DFT results

According to r²SCAN, interstitial Br diffusion in Ni2Si (Pnma, no. 62) (resting state Br_Si plus kicked-out Si, rate-limiting saddle of three-dimensional migration, CN = 7 Ni + 2 Si, off-lattice host Si and Ni) has a vibrational energy ħω of Br in the fixed host (lowest of three modes) of 17 meV, a vibrational energy ħω of Br in the fixed host (middle of three modes) of 23 meV and a vibrational energy ħω of Br in the fixed host (highest of three modes) of 27 meV.